Simulation summary

We ran DFT-PBEsol on the band of the antisymmetric Mo-Cl stretch of Cl bonded to Mo (one mode per cell) at the reacting site after the step O-MoCl4* + NH3 → O-MoCl3(NH2)* + HCl (earlier: MoCl5 binds at O-H and loses Cl as HCl) on (101) surface of α-cristobalite SiO2 with 4.9 Q³ silanols/nm² (1.6 nm² cell) (remark: such values missed their lab check in r2SCAN+rVV10; the product may have lower forms) and found that its harmonic wavenumber is 414 cm-1.

We ran r²SCAN+rVV10 on the band of the symmetric C-H stretch of CH2 bonded to two C (mixed with the symmetric C-H stretch of CH2 bonded to C and Si; one mode per cell) at the reacting site after the step Si-H* + Si(nPr)Cl3 → Si-Si(nPr)Cl2* + HCl on H-terminated Si(100)-(2×1) (one H per dimer atom) (1.2 nm² cell) (remark: the product may have lower forms) and found that its harmonic wavenumber is 2985 cm-1, its anharmonic wavenumber (Morse estimate) is 2855 cm-1 and its harmonic wavenumber with D in place of H is 2172 cm-1.